Calculated properties

Sc$_2$RuPd (P4/mmm) was studied in PBEsol, where its single-crystal elastic constant C13 equals 92.56 GPa, its single-crystal elastic constant C33 equals 227.8 GPa, its single-crystal elastic constant C44 equals 54.94 GPa, its Poisson's ratio (Hill) equals 0.307, its longitudinal wave velocity of the polycrystalline aggregate equals 5.492 km/s and its S-wave velocity of the polycrystalline material equals 2.897 km/s.
The (110) surface of RbLiZnO$_2$ (C2/m) (12.7 Å film) was studied in HISS, where its computed min. direct gap equals 3.535 eV.
A neutral F vacancy (6-fold site) in Cs2MoF5 (P4/mmm) (32-atom cell) was studied in PBEsol, where its total spin magnetic moment of the cell equals 1 Bohr magnetons and its largest atomic spin magnetic moment equals 2.352 Bohr magnetons.
A neutral H interstitial in YAu8Al4 (C2/m) (26-atom cell) was studied in LDA, where its D(E) averaged from about 0.4 eV below to about 0.4 eV above E$_F$ equals 0.316 states/eV per atom.
Cl$_{\mathrm{O}}$ in Eu$_2$OI$_2$ (Ibam) (1 in 6) was studied in PBEsol, where its lattice constant a equals 7.302 angstrom, its unit cell dimension b equals 12.44 angstrom, its c-axis length equals 6.494 angstrom, its average of the 4 shortest interatomic distances from the doping site equals 2.832 angstrom and its atomic volume change ΔΩ/Ω$_0$ equals 3.109 %.
Ta substituting for W in CaWO4 (I41/amd) (1 in 6) was studied in HSE06 (remark: doubtful: two programs disagree under PBEsol), where its substitutional energy equals 1.4 eV.
A neutral Mo-on-Hf antisite in HfZrMoIr (F-43m) (32-atom cell, from the pure elements) was studied in PBEsol, where its defect formation enthalpy ΔH$_f$ equals 0.7 eV.
The (110) surface of CoB (I4$_1$/amd) (4.1 Å film) was studied in r²SCAN, where its average nearest-neighbour interatomic distance equals 1.876 angstrom, its z$_{max}$ − z$_{min}$ of the slab's atomic positions equals 2.866 angstrom and its min. internuclear distance equals 1.763 angstrom.
The (010) surface of Sn$_2$Si$_5$C (Cm) (7.7 Å film) was studied in r²SCAN, where its D(E) averaged from about 0.2 eV below to about 0.2 eV above E$_F$ equals 0.173 states/eV per atom.
Within rVV10, P substituting for C (site 1 of 4) in Hf7TiC8 (P4/mmm) (1 in 16) is found to have a D(E) averaged from about 0.4 eV below to about 0.4 eV above E$_F$ of 0.161 states/eV per atom.
Fe$_3$Te$_8$ (R$\bar{3}$) was studied in optPBE-vdW, where its D(E) averaged from about 0.4 eV below to about 0.4 eV above E$_F$ equals 0.724 states/eV per atom, its spin polarization near E$_F$ equals -45.22 % and its largest atomic spin magnetic moment equals 0.681 Bohr magnetons.
Within HSE06, the (010) surface of Ca$_3$Ga$_2$Ge$_2$ (Immm) (11.1 Å film) is found to have an electron work function of 3.6 eV.
Neutral Vac$_{\mathrm{Ta}}$ in a sheet of Ta$_3$CSe$_3$ (28-atom cell, from the pure elements) was studied in PBEsol, where its defect formation enthalpy ΔH$_f$ equals 4.2 eV.
Within PBEsol, Pb$_{\mathrm{Ag}}$ (site 1 of 2) in Ag$_2$GeS$_3$ (Cc) (1 in 12) (remark: doubtful) is found to have a lattice constant a of 6.691 angstrom.
Within r²SCAN, a neutral Nb vacancy in Nb2VW (P4/mmm) (32-atom cell, from the pure elements) (remark: not the ground state; doubtful) is found to have a defect formation enthalpy ΔH$_f$ of 4.0 eV.
ZrMnZn$_4$ (F$\bar{4}$3m) was studied in PBEsol, where its lattice constant a equals 7.003 angstrom, its density ρ equals 7.886 g/cm^3, its average nearest-neighbour interatomic distance equals 2.608 angstrom and its average nearest-neighbor distance around Zn (CN = 6) equals 2.476 angstrom.